Simulation summary

Compound & Symmetry & Case & Functional & Remark & Result \\
\hline
Pt$_{2}$Ge$_{2}$TeSe & P2$_{1}$ & +2% strain along the [010] axis, no transverse cell relaxation & PET-OMAD-S (machine-learned potential) & - & total energy per atom referenced to zero strain 5.065 meV/atom; σ$_{uniaxial}$ (tensile > 0) 4.114 GPa \\
InNbO4 & P2/c & -2% biaxial strain in the (001) plane & r2SCAN meta-GGA & - & total energy per atom referenced to zero strain 9.519 meV/atom; mean in-plane stress (negative in compression) -6.127 GPa \\
Co$_{2}$C & Pnnm & uniaxially strained by -0.75% along [100] & PET-OMAD-S (machine-learned potential) & - & total energy per atom referenced to zero strain 0.296 meV/atom; σ$_{uniaxial}$ (tensile > 0) -1.401 GPa \\
ZnV$_{2}$Se$_{4}$ & C2/m & (001) biaxial strain, ε = +1% & PET-OMAD-S (machine-learned potential) & - & total energy per atom referenced to zero strain 1.540 meV/atom; mean in-plane stress (negative in compression) 1.376 GPa \\
CsRbBrI & P4/mmm & uniaxially strained by -3% along [100] & r2SCAN+D4 & - & total energy per atom referenced to zero strain 1.268 meV/atom; σ$_{uniaxial}$ (tensile > 0) -0.253 GPa \\
SiC & P3m1 & +0.75% shear deformation between [11$\bar{2}$0] and [0001] & MACE-MPA-0 (machine-learned potential) & - & total energy per atom referenced to zero strain 0.250 meV/atom; shear component of the stress tensor 1.016 GPa \\
K$_{2}$CdTiO$_{4}$ & I$\bar{4}$ & +3.38% shear deformation between [001] and [110] & r2SCAN+D3(BJ)-ATM & - & total energy per atom referenced to zero strain 1.271 meV/atom; shear component of the stress tensor 0.706 GPa \\
Ba$_{2}$SrTi$_{3}$O$_{9}$ & Amm2 & (010) biaxial strain, ε = -4.5% & rigid-ion Morse (force field) & doubtful & total energy per atom referenced to zero strain 60.98 meV/atom; mean in-plane stress (negative in compression) -18.48 GPa \\